When an ultrathin sheet of Bi2Br3I3 [Cm] (1 layer) is calculated with LDA (remark: doubtful), the harmonic average of the effective mass of holes over crystal directions is 2.074 m₀.

When the (1 0 0) surface of Al2Ga3Sb5 [I-4m2] (6.6 Å film) is calculated with PBE, the electron affinity χ is 4.60 eV.

We ran r2SCAN on Pd2GeSi [P21] (remark: doubtful: it includes the strain energy of another functional's geometry) and found that its formation enthalpy is -0.30 eV atom⁻¹.

We ran r²SCAN+D4 on an antimony-for-silicon substitution in β-Si3N4 [P63/m] (1 in 18) and found that its M_tot per cell is 1 μB and its highest spin moment of any atom is 0.166 μB.

When the neutral lithium interstitial in Ge3Si3N8 [P-6] (28-atom cell, from the pure elements) is calculated with vdW-DF-cx (remark: doubtful: it includes the strain energy of another functional's geometry), the E_f is 0.77 eV.

We ran revPBE+D3(BJ) on a neutral Li-on-C antisite in LiC [Immm] (32-atom cell, C-rich) (remark: doubtful: it includes the strain energy of another functional's geometry) and found that its E_f is 3.78 eV.

We ran PBEsol on Cd2P3I [C2/c] and found that its shortest interatomic distance is 2.190 Å.

We ran LDA on zincblende GeC [F-43m] and found that its computed E_g is 1.77 eV.

When a sheet of SnGeSSe [Pm] (2 layers) is calculated with LDA (remark: doubtful), the E_vac − E_VBM is 4.43 eV.

When an oxygen-for-nitrogen substitution (next to 1 Al and 3 Ga) in AlGaN2 [P3m1] (1 in 16) is calculated with PBEsol, the a-axis length is 3.156 Å, the c lattice constant is 10.24 Å, the average distance from the dopant site to its 4 nearest neighbors is 1.986 Å and the ΔV/V (per-atom volumes) is 1.138 %.

When the (001) surface of rutile VO2 [P42/mnm] (5.6 Å film) is calculated with PBEsol, the magnetic moment per atom is 0.33 μB/atom.

When the (001) surface of IrO2 [P42/mnm] (4.7 Å film) is calculated with PBE, the electron work function is 4.77 eV.

When Si5Ge3 [P-43m] is calculated with r2SCAN, the average volume per atom is 21.1 A^3/atom.

When MoW3N4 [Cm] is calculated with PBEsol, the electronic DOS in a window of about ±0.4 eV centered on the Fermi energy is 0.530 states/eV per atom.

When a neutral zirconium-site vacancy in InZr2C MAX phase [P63/mmc] (32-atom cell) is calculated with PBE, the electronic DOS in a window of about ±0.4 eV centered on the Fermi energy is 0.474 states/eV per atom.

When a neutral S vacancy (next to 1 Li) in Na6LiAgS4 [P-1] (24-atom cell) is calculated with PBEsol, the maximum atomic displacement in the host lattice is 0.141 Å.

When Al4NiCo3 [Im-3m] is calculated with MEAM (force field), the polycrystalline shear modulus in the Voigt-Reuss-Hill approximation is 63.29 GPa, the VRH-averaged elastic modulus E is 168.4 GPa, the formation energy referenced to the Pm-3m phases of CoAl and NiAl is 57.18 meV atom⁻¹, the Voigt-Reuss-Hill Poisson ratio ν_VRH is 0.331, the polycrystalline longitudinal elastic wave velocity v_l is 6.418 km s⁻¹ and the aggregate shear-wave velocity V_S is 3.227 km s⁻¹.

We ran PET-OMat-S (machine-learned potential) on SnGeSi2C4 [Pm] and found that its average volume per atom is 12.3 A^3/atom.

We ran r2SCAN on the (111) surface of VIr3 [Pm-3m] (11.0 Å film) and found that its electron work function is 5.36 eV.

When a neutral copper-site vacancy (5-fold site) in Cu2SrSb2 [P4/nmm] (30-atom cell) is calculated with rSCAN, the electronic DOS in a window of about ±0.4 eV centered on the Fermi energy is 0.302 states/eV per atom.

We ran PBE on the (11-20) surface of Sn2GeSTe2 [P3m1] (4.2 Å film) and found that its electron affinity χ is 3.70 eV.

When the (001) surface of PtS2 [Pnnm] (3.7 Å film) is calculated with PBEsol, the specific surface energy is 0.11 J/m2.

When an ultrathin sheet of rhombohedral SbI3 [R-3] (3 layers) is calculated with PBE+D3(BJ), the harmonic average of the effective mass of holes over crystal directions is 5.095 m₀.

We ran PBEsol on In4Cu [Ccce] and found that its formation enthalpy is 0.00 eV atom⁻¹.